pristine ($\bar{1}$11) facet of m-HfO$_{2}$, one impact of a neutral 5 eV O atom, incident along the normal, aimed at a point 0.1 Å from the highest Hf atom, on a line that passes 1.69 Å from O at the top and 0.10 Å from Hf 0.9 Å below the top, slab at 0 K by PBEsol molecular dynamics (remark: not checked against measurements; one trajectory, not a mean) -> outgoing kinetic energy of the scattered oxygen projectile 1.64 eV, ratio of outgoing to incoming kinetic energy for scattered oxygen 32.7 %